Simulation summary

crystal & symmetry & method & remark & magnetic moment [Bohr magnetons per atom] \\
\hline
EuLa₂O₃I₃ & Pmmn, No. 59 & r2SCAN & the magnetic order is undecided & 0.67 \\
Pt₃Ce & Pm3̄m, No. 221 & PBE & - & 0.00 \\
Co₃NaO₆ & Cm, No. 8 & PBEsol & the magnetic order is undecided & 0.00 \\
RbAl2TaTe6 & P1 & r2SCAN+rVV10 & - & 0.00 \\
MoLaN₃ & Cmc2₁, No. 36 & r2SCAN+D4 & - & 0.00 \\
LiFeSO₄F₂ & P1̄, No. 2 & r2SCAN+U & - & 0.00 \\
Li₂O & P6₃mc, No. 186 & PBE & - & 0.00 \\
Ca2NiReO6 & P21/c & r2SCAN & - & 0.10 \\
Rb₃LaO₆ & P6̄2m, No. 189 & HSE06 & - & 0.00 \\
RhTeI & C2/m & r2SCAN+D3 & - & 0.00 \\
Bi2SnS5 & Pbam & r2SCAN & - & 0.00 \\
Hf₂BaRaO₆ & P6₃/mmc, No. 194 & HSE06 & - & 0.00 \\
CaEuAlO4 & I4mm & r2SCAN & - & 0.86 \\
PSCl₃ & P6₃mc, No. 186 & r2SCAN+D4 & - & 0.00 \\
Tl₂HfB₂O₆ & R3̄m, No. 166 & r2SCAN & - & 0.00 \\
TiCuNaSe₃ & Cmcm, No. 63 & r2SCAN & - & 0.01 \\
CoNiF₆ & R3̄, No. 148 & HSE06 & - & 0.38 \\
AlMn₃ & P2₁, No. 4 & r2SCAN & - & 0.00 \\
SnMo3S3 & P63/m & r2SCAN+rVV10 & - & 0.00 \\
LuOCl & C2/m & r2SCAN+rVV10 & - & 0.00 \\
TiNa₄S₄ & I4̄2m, No. 121 & r2SCANh & - & 0.00 \\
Sn₂Hf₂S₅ & C2/m, No. 12 & r2SCAN+rVV10 & - & 0.00 \\
Sr2NbHO3 & Immm & r2SCAN & - & 0.00 \\
MgLa₂Ge₂ & P4/mbm, No. 127 & r2SCAN & - & 0.00 \\
EuSO3 & P21/m & r2SCAN+rVV10 & the magnetic order is undecided & 1.40 \\
InNaCs₂H₆ & R3̄m, No. 166 & r2SCAN & - & 0.00 \\
V₂SrBaO₆ & Fm3̄m, No. 225 & r2SCAN & - & 0.20 \\
CsCaO₃H₃ & R3c, No. 161 & r2SCAN & - & 0.00 \\
Zn2SnGeN4 & I-42m & r2SCAN & - & 0.00 \\
K₂O & P6̄2m, No. 189 & r2SCAN & - & 0.00 \\
B₄CO₄ & Cmc2₁, No. 36 & r2SCAN & - & 0.00 \\
TaTiAcO₆ & P3̄1c, No. 163 & HSE06 & - & 0.00 \\